First-principles data

Co2Ni3Pt6 [I4/mmm] | PBEsol | magnetic moment 0.7 Bohr magnetons per atom